Cr4OTe3Cl4 (Pmm2) by LDA+U => net magnetization 1.1 μB/atom
NiMnCoFe (Pmmm), +1% strain applied along the [100] axis by DFT (PBEsol) => net magnetization 1.0 μB/atom; vs experiment: unstrained NiMnCoFe (fcc, Fm-3m): saturation moment per atom 0.19 μB (as-cast, not at 0 K)
PtVTe4 (P2/m), -1% equibiaxial strain in (001) by DFT-LDA => net magnetization 0.3 μB/atom
VS2 (Pa-3) by DFT-LDA => net magnetization 0.4 μB/atom
MnTiCa2O6 (P4/mmm), at the lattice parameters of Sr2TiMnO6 by DFT (PBE) => net magnetization 0.3 μB/atom
CrMnKF6 (Imma) by PBE+U => net magnetization 0.9 μB/atom
Ge2V2O5 (P-3m1) by LDA (VWN) => net magnetization 0.3 μB/atom
Ti2CuMnY4O12 (P-1), -4.5% equibiaxial strain in (001) by DFT (PBE) => net magnetization 0.2 μB/atom
Eu3GeO5 (R3m) by PBE+U => net magnetization 2.3 μB/atom
FeNi3 (Pmmn) by DFT (PBE) => net magnetization 1.1 μB/atom; vs experiment: FeNi3 (Cu3Au type, Pm-3m): saturation moment per atom 1.2 μB (ordered, approximate)
AgCoTbB2 (I-4m2) by r2SCAN meta-GGA => net magnetization 1.5 μB/atom
gupeiite (triiron silicide) by WC => net magnetization 1.2 μB/atom; vs experiment: saturation moment per atom 1.15 μB (D0_3, polycrystal, 300 K, MPMS magnetometry)
WVO4 (Cmmm) by DFT (PBEsol) => net magnetization 0.0 μB/atom
InSbNi2O6 (R3), -1% biaxial strain in the (0001) plane by DFT (PBEsol) => net magnetization 0.0 μB/atom
MnCaSe3 (I4/m) by vdW-DF-cx (remark: not the ground state) => net magnetization 0.0 μB/atom
Mn2SbPb (P-6m2) by DFT (PBE) => net magnetization 1.6 μB/atom
PdCoFe2 (P4/mmm) by SCAN => net magnetization 2.0 μB/atom
TaVSe4 (P-6m2), -0.8% equibiaxial strain in (0001) by PBE+D3(BJ) => net magnetization 0.1 μB/atom
CoRu3Mo3 (R3m), +3% biaxial strain in (0001), no Poisson relaxation by DFT (PBEsol) => net magnetization 0.2 μB/atom
FeMnW2 (P4/mmm), at the lattice parameters of V2MnFe by DFT-LDA => net magnetization 0.4 μB/atom
Fe2K4Rb2O5 (C2/m) by PBE+U => net magnetization 0.0 μB/atom
AuNiMn2As2 (R3m), at the lattice parameters of Mn2NiAuSb2 by revPBE => net magnetization 1.5 μB/atom
NiRu2Fe2 (I4mm) by vdW-DF-cx => net magnetization 0.9 μB/atom
VSrB3O7 (Cmme) by r2SCAN meta-GGA => net magnetization 0.2 μB/atom
Nb3VSe6 (P6322), +1.5% uniaxial strain along [1-100] by DFT (PBEsol) => net magnetization 0.2 μB/atom
CoFe (Amm2) by DFT (PBEsol) => net magnetization 2.2 μB/atom; vs experiment: CoFe (CsCl type (B2), Pm-3m): saturation moment per atom 2.35 μB (atomically ordered)
Mo2KO4 (Fd-3m) by DFT (PBEsol) (remark: not the ground state) => net magnetization 0.6 μB/atom
PdCo (P3m1) by DFT (PBE) => net magnetization 1.1 μB/atom; vs experiment: PdCo (phase not stated): saturation moment per atom 1.16 μB
Ti2VHfO8 (Cmm2), -1% equibiaxial strain in (100) by DFT (PBEsol) => net magnetization 0.1 μB/atom
MgCo2V2O8 (C2/m) by r2SCAN meta-GGA => net magnetization 0.5 μB/atom
tetragonal perovskite monostrontium ruthenate (I4/mcm), +2% equibiaxial strain in (001) by rev-vdW-DF2 => net magnetization 0.3 μB/atom; vs experiment: unstrained SrRuO3 (Pnma): saturation moment per atom 0.32 μB
vanadium dibromide (P-3m1) by HSEsol (remark: not the ground state) => net magnetization 1.0 μB/atom